Formula  Symmetry  expt.  Theory  Result
BiCaO2At  #107  -  r²SCAN  in-plane (ab) electron effective mass 0.25 m_e; c-axis electron effective mass 0.88 m_e
K6OCl4  R-3c  -  r2SCAN+rVV10  in-plane (ab) electron effective mass 0.47 m_e; c-axis electron effective mass 0.49 m_e
Rb3AmF8  I4/mmm  -  r²SCAN  in-plane (ab) electron effective mass 31 m_e
SrGdCrO4  I4mm  -  r2SCAN+U  in-plane (ab) electron effective mass 1.6 m_e; c-axis electron effective mass 2.3 m_e
PrBi2O4Br  P4/mmm  -  r²SCAN  in-plane (ab) electron effective mass 0.23 m_e; c-axis electron effective mass 0.58 m_e
OsOF3  #19  -  r²SCAN  c-axis electron effective mass 3.4 m_e; electron effective mass along the a axis 13 m_e; b-axis electron effective mass 16 m_e
CH5B9Br5Cs  #129  -  r2SCAN+rVV10  in-plane (ab) electron effective mass 0.60 m_e; c-axis electron effective mass 14 m_e
RaHI  #129  -  r2SCAN+rVV10  in-plane (ab) electron effective mass 0.39 m_e; c-axis electron effective mass 0.75 m_e
zinc telluride (ZnTe)  #186  ZnTe (F-43m): electron mass 0.12 m_e (weighted average over directions); ZnTe (phase not stated): electron mass 0.124 m_e (1.5 K, polaron mass)  r2SCAN+rVV10  in-plane (ab) electron effective mass 0.13 m_e; c-axis electron effective mass 0.12 m_e
Sn2PtRuTa2  #122  -  r²SCAN  in-plane (ab) electron effective mass 0.34 m_e; c-axis electron effective mass 0.32 m_e
KMoO5PCl  #129  -  r2SCAN+U  in-plane (ab) electron effective mass 7.0 m_e
FeMnLi4O6  #5  -  r2SCAN+U  electron effective mass in a direction tilted 3 degrees from the perpendicular to the ab plane 5.0 m_e; b-axis electron effective mass 5.1 m_e; effective mass mn* for electrons 3° away from the a axis 8.4 m_e
MnTi3V2(PO4)6  R3  -  r2SCAN+U  in-plane (ab) electron effective mass 29 m_e; c-axis electron effective mass 7.0 m_e
MnRbBr2Cl  #166  -  r2SCAN+U+rVV10  in-plane (ab) electron effective mass 2.0 m_e
C10H15Cl  P-1  -  r2SCAN+rVV10  electron effective mass at 8° from [10−1] 0.70 m_e; electron effective mass at 10° from the normal to the ac plane 0.92 m_e; electron effective mass at 27° from [1−11] 1.6 m_e
double perovskite OsFeCa2O6  -  -  r2SCAN+U  b-axis electron effective mass 2.1 m_e; electron effective mass in a direction tilted 3 degrees from the perpendicular to the ab plane 3.5 m_e; effective mass mn* for electrons 3° away from the a axis 4.7 m_e
K3SiSe3  #12  -  r2SCAN+rVV10  b-axis electron effective mass 0.41 m_e; electron effective mass at 5° from [10−1] 0.42 m_e; electron effective mass at 10° from [101] 5.8 m_e
InScNa2Se4  #10  -  r²SCAN  electron effective mass along the a axis 0.22 m_e; b-axis electron effective mass 0.40 m_e; out-of-plane (⊥ ab) electron effective mass m* 1.7 m_e
CsLuSe2O8  #147  -  r²SCAN  in-plane (ab) electron effective mass 0.58 m_e; c-axis electron effective mass 0.73 m_e
CoNa6Se4  #186  -  r²SCAN  in-plane (ab) electron effective mass 5.2 m_e; c-axis electron effective mass 27 m_e
InCoBa2O5  #4  -  r2SCAN+U  b-axis electron effective mass 45 m_e
hexagonal BiRb3  -  -  r2SCAN+rVV10  in-plane (ab) electron effective mass 0.14 m_e; c-axis electron effective mass 0.085 m_e
C11H17NO  #5  -  r2SCAN+rVV10  b-axis electron effective mass 2.6 m_e; electron effective mass at 23° from [101] 39 m_e
Ba3SbAs  #14  -  r2SCAN+rVV10  electron effective mass at 10° from [101] 0.80 m_e; electron effective mass at 12° from [10−1] 1.0 m_e; b-axis electron effective mass 2.1 m_e
UTlH2Cl8  #2  -  r2SCAN+rVV10  effective mass mn* for electrons 12° away from the c axis 12 m_e; electron effective mass at 20° from [1−10] 18 m_e; electron effective mass at 14° from [110] 49 m_e
CaS3O10  #14  -  r²SCAN  electron effective mass in a direction tilted 15 degrees from the perpendicular to the ab plane 0.93 m_e; b-axis electron effective mass 1.1 m_e; effective mass mn* for electrons 15° away from the a axis 1.2 m_e
titanium sesquioxide (Ti2O3)  #12  -  r2SCAN+U  effective mass mn* for electrons 2° away from the c axis 3.0 m_e; mn* at 2° to the bc-plane normal 5.6 m_e; b-axis electron effective mass 6.9 m_e
C13H11F6N4P  #11  -  r2SCAN+rVV10  b-axis electron effective mass 11 m_e; effective mass mn* for electrons 4° away from the c axis 32 m_e
Al7S10  #155  -  r²SCAN  in-plane (ab) electron effective mass 1.6 m_e; c-axis electron effective mass 0.51 m_e
KRb3F6  #12  -  r²SCAN  b-axis electron effective mass 5.2 m_e; electron effective mass along the a axis 23 m_e
SrMgBr4  P2/m  -  r2SCAN+rVV10  b-axis electron effective mass 0.33 m_e; effective mass mn* for electrons 3° away from the c axis 0.37 m_e; mn* at 3° to the bc-plane normal 0.52 m_e
Rb3TaPo3Se  R3m  -  r2SCAN+rVV10  in-plane (ab) electron effective mass 0.90 m_e; c-axis electron effective mass 2.1 m_e